Computed values

Task: estimate the PBEsol on HSE06 geometries result for a F substitutional on O neighboring a Sc substitutional on Hf (F_O–Sc_Hf) in o-hafnium dioxide (space group No. 29) (charge -1, spin 1/2, on the O site with 3 Hf at a mean 2.10 Å, about C1 symmetry, nucleus: Hf with 7 O at 2.04 to 2.26 Å, 3.25 Å from the atom with the most spin) (remark: hardly checked against measurements for such a metal; this charge is never the stable one; the electron may be partly the host's own; the orbital term is left out, and may be large; the isotropic part lacks core polarization).
Answer: isotropic hyperfine coupling constant of ¹⁷⁷Hf 4.84 MHz and axial part (A∥ − A_iso)/2 of the ¹⁷⁷Hf hyperfine tensor 8.09 MHz